formula  symmetry  system  theory  result  experimental value
Pd2Si  I4/mmm, tetragonal  -  DFT-r2SCAN  density of electronic states g(E) within roughly 0.2 eV on either side of the Fermi level 0.406 states/eV per atom; average vF 7.475 10⁵ m/s  -
FeSi-type MnSi  -  (001) plane strained biaxially by -1%  DFT-PBE  density 6.023 g/cc; average nearest-neighbour interatomic distance 2.278 Å; shortest Si–neighbor distance in the first coordination shell 2.278 Å; distance from Si to its farthest first-shell neighbor 2.806 Å; relative change in the (001) interplanar spacing 0.600 %  unstrained MnSi (cubic, P213): density = 5.98 g/cm³